CrK2O4Sc (P2/m) by r²SCAN+U => V/N 12.8 Å^3/atom
Mg5IrAu (P4/mmm) by r2SCAN => imaginary part of the dielectric constant due to interband transitions at 0.5 eV 39, imaginary part of the dielectric constant due to interband transitions at 0.75 eV 31, imaginary part of the dielectric constant due to interband transitions at 1 eV 34, imaginary part of the dielectric constant due to interband transitions at 1.25 eV 34, imaginary part of the dielectric constant due to interband transitions at 1.5 eV 25, imaginary part of the dielectric constant due to interband transitions at 2 eV 13
Cl5CuNaSc (C2/c) by r2SCAN => electron effective mass m_n* (density of states) 1.8 mₑ, effective DOS N_c (T = 300 K) 6e+19 cm^-3, energy separation to the next conduction band 0.15 eV, effective mass (holes) 7.0 mₑ, m_h* (DOS) 6.3 mₑ, effective density of states in the valence band at 300 K 4e+20 cm^-3
Cl6KTa (C2/c) by HSE06 => computed bandgap energy 3.87 eV
LiMn2O4 (C2/m) by r²SCAN+U => Curie–Weiss θ 2.2 K; vs measured: LiMn2O4 (spinel, Fd-3m): Curie-Weiss temperature -276 K (polycrystal, Curie-Weiss fit above 230 K; likely oxygen-rich, Mn valence about +3.75, SQUID dc susceptibility)
CuFe5Pd6 (Immm) by r2SCAN => density of states at the Fermi level 0.48 per eV per atom
Mn3O16P4V (Pm) by r²SCAN+U => computed bandgap energy 0.34 eV
Cs6OsP4 (P63mc) by r²SCAN+rVV10 => distance between the nearest osmium and phosphorus atoms 2.25 Å, distance between the nearest cesium and phosphorus atoms 3.48 Å